DFT results

According to DFT-r2SCAN, BaEuH2Br2 in P4mm has a net moment of 0.0 μB per atom.

According to DFT-r2SCAN, V$_{12}$MnGe$_{3}$ in Pmmm has a net moment of 0.1 μB per atom.